First-principles data

Ga3InAl2Sb6 in P31m, #157, -1.2% biaxial strain parallel to (0001) / MACE-MPA-0 (machine-learned potential) / E(ε) − E(0): 2.956 meV per atom / average in-plane stress (σ_xx + σ_yy)/2 (tensile > 0): -1.300 GPa
Al2NiCo in P4/mmm, #123 / optB86b-vdW / magnetic moment per atom: 0.13 Bohr magnetons per atom
KNaI2 in R-3m, +3% biaxial strain in the (0001) plane, other dimensions held / GW (G₀W₀@PBE) / calculated E_g^dir: 5.752 eV
BiCu4LiO4 in C2, #5 / GGA-PBEsol / minimum first-shell distance around Li: 1.960 Å / maximum first-shell bond length around lithium: 2.065 Å
SiO2 in P6_422, #181, under uniaxial strain of +4.5% in the [1-100] direction / r²SCAN / mean ε_trans: -1.473 %
CoFeMn2 in P4/mmm, #123 / revPBE / magnetic moment per atom: 1.78 Bohr magnetons per atom
LiKTe in P4/nmm, #129, -1.5% biaxial strain parallel to (001) / GGA-PBEsol (remark: without LO-TO splitting) / highest optical phonon frequency at Γ: 340 cm-1
BiGe2SbTe5 in P3m1, #156 / rev-vdW-DF2 / average volume per atom: 30.7 Å^3/atom
cubic WO3, -0.5% biaxial strain parallel to (001) / GGA-PBEsol / E(ε) − E(0): 1.630 meV per atom / average in-plane stress (σ_xx + σ_yy)/2 (tensile > 0): -3.515 GPa
In3Au in C2/m, #12 / DFT-LDA (remark: doubtful) / ⟨v_F⟩: 9.494 10⁵ m/s
Pb2RbI5 in I4/mcm, #140, +0.75% biaxial strain parallel to (110) / PBE+D3(BJ) / E(ε) − E(0): 0.485 meV per atom / average in-plane stress (σ_xx + σ_yy)/2 (tensile > 0): 0.264 GPa
Rb2FCl in Pma2, #28, under uniaxial strain of -1% in the [100] direction / GGA-PBE / unit cell dimension a: 6.237 Å / b-axis lattice constant: 6.443 Å / lattice parameter c: 6.539 Å / density: 2.848 g cm⁻³ / nearest-neighbor distance averaged over all atoms: 2.847 Å / minimum first-shell distance around Cl: 3.138 Å
ReMoWS6, 2D form, uniaxial strain ε_yy = -2.4%, y in-plane and ⊥ shortest lattice vector / r²SCAN / N(E) within ~0.2 eV of E_F: 0.552 states/eV per atom / E(ε) − E(0): 3.755 meV per atom / in-plane uniaxial stress (+ tensile, − compressive): -1.265 N/m
Sn2RbPCl6 in P4/mmm, #123, -1.2% biaxial strain parallel to (100) / GGA-PBE / N(E) within ~0.2 eV of E_F: 1.404 states/eV per atom
InV3N4 in Pm-3m, #221 / WC (remark: not the ground state) / magnetic moment per atom: 0.44 Bohr magnetons per atom
Ge3Si3N8 in C2, +1% uniaxial strain along [100] / GGA-PBE (remark: doubtful) / hole conductivity effective mass (directional harmonic mean): 1.458 m_e
ZrSiC2 in P6_3mc, #186, under uniaxial strain of -2.25% in the [0001] direction / r²SCAN / unit cell dimension a: 3.327 Å / lattice parameter c: 11.00 Å / density: 4.516 g cm⁻³ / nearest-neighbor distance averaged over all atoms: 1.961 Å / minimum first-shell distance around C: 1.868 Å / maximum first-shell bond length around carbon: 2.111 Å
Sc3RuIr2P3 in Amm2, +1% biaxial strain in the (010) plane / DFT-LDA / average volume per atom: 14.7 Å^3/atom
CdPb2SeTe2 in P-3m1, #164 / r2SCAN+SOC (remark: doubtful: the gap is so narrow that the bands may be inverted) / m_e*: 0.20 m_e
AlCuGeSe4 in I-4, #82, +1% biaxial strain parallel to (100) / PET-MAD-S 1.6 (machine-learned potential) / E(ε) − E(0): 0.966 meV per atom / average in-plane stress (σ_xx + σ_yy)/2 (tensile > 0): 0.651 GPa
Si2CGe in P3m1, #156, ε_biax = +3% in the (0001) plane, all other strains zero / GGA-PBEsol / N(E) within ~0.4 eV of E_F: 0.164 states/eV per atom
Hf3Si3N8 in P-6, #174, in the Ge3Si3N8 lattice / GGA-PBE / hole conductivity effective mass (directional harmonic mean): 0.756 m_e
InAlP2 in P-4m2, -1% biaxial strain in the (001) plane / PET-OMAD-S (machine-learned potential) / average volume per atom: 22.6 Å^3/atom
VNbHf2O8 in Cmm2, #35, under uniaxial strain of -2% in the [100] direction / PET-OMat-S (machine-learned potential) / average volume per atom: 12.0 Å^3/atom
ordered Ge0.625Si0.375 in Pmm2, #25, under uniaxial strain of +0.75% in the [100] direction / MACE-MPA-0 (machine-learned potential) / average volume per atom: 22.1 Å^3/atom
HfAl2SrO6 in Imm2, #44 / HSE06@PBE / calculated E_g^dir: 5.936 eV
CoNiB2 in P2_1/m, #11 / PET-OMat-S (machine-learned potential) (remark: without LO-TO splitting) / highest optical phonon frequency at Γ: 739 cm-1
W2LiO4 in Fd-3m, #227, at a pressure of 9 GPa / r²SCAN / N(E) within ~0.4 eV of E_F: 0.357 states/eV per atom
ordered Cd0.75Zn0.25S in Cm, #8 / GGA-PBEsol / m_e*: 0.13 m_e
BiLiO3 in R-3c, #167 / SevenNet-l3i5 (machine-learned potential) / average volume per atom: 12.6 Å^3/atom
Sn2SiGe3 in Imm2, #44, -0.5% biaxial strain parallel to (001) / GFN1-xTB (tight binding) / average volume per atom: 26.2 Å^3/atom
SnLi2N2 in P-3m1, #164, under uniaxial strain of +1.5% in the [0001] direction / GGA-PBE / orientationally averaged electronic relative permittivity ε_r,∞: 6.204 / zero-frequency electronic refractive index (directional average): 2.491 / optical birefringence (extraordinary minus ordinary): -0.279